R-3m RbLuS2(10-14) on P4mm BaTiO3(210) by r2SCAN+rVV10 with HSE06 band edges → valence offset (film less substrate) 1.09 eV, conduction offset (film less substrate) 1.04 eV
Sr2Nb2O7(010) (Cmc21)/SrY2O4(001) (Pnma) heterojunction by r2SCAN+rVV10 with HSE06 band edges → valence offset (film less substrate) -1.19 eV, conduction offset (film less substrate) -2.44 eV